DFT results

* LaIrSiC [#129]: r2SCAN meta-GGA density 8.895 g/cm³, mean distance to the nearest neighbour 2.131 Å, lattice constant a 4.028 Å, lattice constant c 8.541 Å, mean distance from the C site to its first shell of neighbours 1.807 Å
* NaBC [P-6m2]: r2SCAN meta-GGA volume 9.5 Å³ per atom
* ordered LiMg0.5Zn0.5H3 [#146]: DFT (PBEsol) static dielectric constant 14.4
* VIrCo [#194]: MACE-MPA-0 (machine-learned potential) volume 12.5 Å³ per atom